First-principles data

Compound & Space group & Case & Theory & Remark & Result \\
\hline
AgO6V2 & P-1, No. 2 & (100) facet, 10.4 Å thin film & HISS & doubtful & VBM depth below vacuum 8.4 eV \\
AgS2Y & P2/m, No. 10 & Cu replacing Ag (CuAg), site fraction 1/8 & HSE06 hybrid DFT & - & calculated largest E_g near the Fermi energy 2.688 eV; calculated energy separation between the highest filled and lowest empty states 2.688 eV \\
enargite-type Cu3S4Sb & - & Pd replacing Sb (PdSb), site fraction 1/4 & PBEsol+DMFT & - & largest long-lived d-shell local moment in the paramagnetic state 0.147 μB; largest instantaneous d-shell moment m_inst 0.975 μB \\
Ga5Al3N8 & Pm & In substituting for Ga (site 2 of 5), 10% In & SCAN0 & - & calculated largest E_g near the Fermi energy 4.568 eV; calculated energy separation between the highest filled and lowest empty states 4.568 eV \\
Mo8P5 & Pm, No. 6 & As replacing P (AsP) (site 3 of 5), site fraction 1/10 & PET-MAD-S 1.6 (machine-learned potential) & - & energy of substitution 1.2 eV \\
NaTaOCl4 & C2/m & sheet, 1 layer & HSE06+D3 & - & calculated lowest direct bandgap 4.305 eV; reciprocal of the direction-averaged inverse hole effective mass 2.413 m₀ \\
AgBGeO4 & I-4, No. 82 & - & r2SCAN meta-GGA & - & volume per atom 12 Å^3/atom \\
Rh5Ti6V & C2/m, No. 12 & - & r2SCAN meta-GGA & - & cell parameter a 4.324 Å; b-axis length 12.96 Å; cell parameter along the c axis 6.261 Å \\